First-principles data

(100)-oriented Si slab with a 2×1 reconstruction and every dimer atom singly terminated by Cl, one impact of a neutral 15 eV Ar atom, incident along the normal, aimed at a point 0.1 Å from the middle of the widest gap between the top atoms, on a line that passes 1.90 Å from Si 1.2 Å below the top and 0.15 Å from Si 2.5 Å below the top, slab at 0 K, at the moment of the greatest force on the projectile
functional: r2SCAN molecular dynamics
remark: the total energy wasn't well conserved; one trajectory, not a mean
projectile's kinetic energy: 3.28 eV

clean (100)-oriented tungsten surface, one impact of a neutral 25 eV He atom, θ = 0° from the surface normal, impact parameters b1 = 1.41 Å and b2 = 1.74 Å (both top-layer W), T_slab = 0 K, depth = 0 at the topmost host atom, negative above
functional: r2SCAN molecular dynamics
remark: one trajectory, not a mean
kinetic energy (KE) of the bombarding particle after 0.4 fs: 24.95 eV
kinetic energy (KE) of the bombarding particle after 2.3 fs: 24.82 eV
kinetic energy (KE) of the bombarding particle after 4.1 fs: 24.46 eV
kinetic energy (KE) of the bombarding particle after 6 fs: 23.55 eV
kinetic energy (KE) of the bombarding particle after 8 fs: 20.98 eV
kinetic energy (KE) of the bombarding particle after 10.1 fs: 18.11 eV

clean (111)-oriented platinum surface, one impact of a neutral 14.3 eV Xe atom, incidence angle 45° from the surface normal, impact parameters 0.88 and 1.29 Å to two top-layer Pt atoms, slab at 0 K, depth measured from the topmost host atom, positive inward
functional: r2SCAN molecular dynamics
remark: one trajectory, not a mean
kinetic energy (KE) of the bombarding particle after 1.3 fs: 14.37 eV
kinetic energy (KE) of the bombarding particle after 16.5 fs: 14.41 eV
kinetic energy (KE) of the bombarding particle after 30.6 fs: 14.41 eV
kinetic energy (KE) of the bombarding particle after 44.8 fs: 14.25 eV
kinetic energy (KE) of the bombarding particle after 59.1 fs: 13.66 eV
kinetic energy (KE) of the bombarding particle after 73.9 fs: 11.28 eV